Calculated properties

HfZrAu$_{2}$ (space group P4mm), neutral $\mathrm{v_{Au}}$ defect (next to 8 Au, 2 Hf and 4 Zr), 32-atom supercell, referenced to the pure elements by DFT (r2SCAN) → E$_{f}$ 1.99 eV
Nb4ZnSi (space group P4/mcc) by DFT-PBEsol (remark: without LO-TO splitting) → top zone-centre optical mode 421 cm-1
V3Mo (space group Fm-3m), Ti substituting for Mo, 1 in 8 by HSE12 → electronic DOS in a window of about ±0.4 eV centered on the Fermi energy 0.941 states/eV per atom
PbS$_{2}$, (010) thin film, about 10 Å thick, with manganese in place of the outermost lead by N12-SX → total magnetic moment per atom 1.11 μB/atom
Ge4Se3Te (space group Pmn21) by DFT (r2SCAN) → lattice parameter along the a axis 11.52 Å, lattice parameter b 5.863 Å, unit-cell edge length c 5.876 Å
AsP$_{3}$ (space group Cm), atomically thin sheet, number of layers: 3 by rVV10 → theoretical electronic band gap 0.48 eV
CaCoOS (space group Cmc2$_{1}$), neutral $\mathrm{H_{i}}$ defect, 32-atom supercell, referenced to the pure elements by hybrid DFT (HSE06) → E$_{f}$ 0.97 eV
SnZrBr6 (space group R-3), (11-20) surface, 17.1 Å film by DFT (r2SCAN) → electron affinity 4.92 eV
Ba$_{2}$AgCu (space group R3m), (11-20)-oriented surface, 9.2-Å-thick slab by DFT-PBEsol → E$_{surf}$ 0.55 J m⁻²
Sr$_{2}$Cu$_{4}$ZnSi$_{3}$ (space group C222), $\mathrm{As_{Si}}$ defect (4-fold site), 1 out of 9 by r2SCAN+SOC → electronic DOS in a window of about ±0.4 eV centered on the Fermi energy 0.389 states/eV per atom
CsK$_{2}$Br$_{3}$ (space group Immm) by DFT-PBEsol → compression modulus 14 GPa
CeTeCl (space group P4/nmm) by GAM → total magnetic moment per atom 0.33 μB/atom
Mg2Zn3Se4Te (space group R3m) by SOGGA → volume 24.8 Å3/atom
LaPd$_{2}$Ga (space group P6$_{3}$/mmc) by DFT (r2SCAN) → volume 20.6 Å3/atom
Ga$_{7}$Al$_{3}$ (space group C2/m), (100)-oriented surface, 22.2-Å-thick slab by DFT-PBEsol → mean nearest-neighbour distance 2.786 Å, slab thickness between the outermost nuclei 20.53 Å, closest atom–atom distance 2.741 Å
Sr3Al2MoO9 (space group P-3m1), neutral Mo-on-Al antisite, 45-atom cell by r2SCAN+rVV10 → cell spin magnetic moment 3 μB, max. atomic spin moment m$_{s}$ 0.729 μB
Au5InGe (space group P4/mmm), Zn substituting for In, 1 in 4 by DFT (r2SCAN) → electronic DOS in a window of about ±0.4 eV centered on the Fermi energy 0.306 states/eV per atom
Co$_{2}$PdAl$_{3}$ (space group P4/mmm), neutral $\mathrm{v_{Pd}}$ defect, 24-atom supercell, referenced to the pure elements by DFT-PBEsol → E$_{f}$ 1.88 eV
Y$_{2}$Co$_{4}$Si$_{3}$P (space group P4mm), $\mathrm{Al_{Co}}$ defect (next to 4 Si), 1 out of 16 by DFT (r2SCAN) → electronic DOS in a window of about ±0.4 eV centered on the Fermi energy 0.495 states/eV per atom, near-E$_{F}$ spin polarization 14.60 %, cell spin magnetic moment 8.039 μB, max. atomic spin moment m$_{s}$ 0.772 μB
Ca2ZnTeO6 (space group R3), Sb substituting for Ca (site 1 of 2), 1 in 6 by MS1 (remark: doubtful: it includes the strain energy of another functional's geometry) → substitution energy E$_{sub}$ 6.01 eV
Cd$_{2}$OSe (space group Pnma), (100)-oriented surface, 15.0-Å-thick slab by DFT (r2SCAN) → electron affinity 4.72 eV
YCuO3 (space group Pnma), neutral O vacancy (next to 1 Cu), 40-atom cell by DFT (r2SCAN) → cell spin magnetic moment 2 μB, max. atomic spin moment m$_{s}$ 0.478 μB
Y$_{2}$Pd$_{5}$Ge$_{2}$ (space group P4/mmm) by DFT (LDA) → E$_{form}$ -0.90 eV atom⁻¹
Pt2AuTe3 (space group P-3m1) by DFT (r2SCAN) → lattice parameter along the a axis 7.926 Å, unit-cell edge length c 5.228 Å, ρ 11.32 g/cc, mean nearest-neighbour distance 2.661 Å, closest atom–atom distance 2.608 Å